Simulation summary

LAK on r2SCAN geometries predicts that a Ga atom (bonded to 4 O; 1.96 Å from the defect) at an O vacancy (charge +2; the missing O was bonded to 2 In, 1 Ga and 1 Zn; nearest metals Ga at 2.0 Å, Zn at 2.0 Å, In at 2.2 Å, In at 2.7 Å and In at 2.8 Å) in a-InGaZnO<sub>4</sub> (low density, 5.53 g/cc) (remark: such values missed their lab check; a learned potential made the glass) has a quadrupole coupling C_Q of ⁷¹Ga of 5.5 MHz.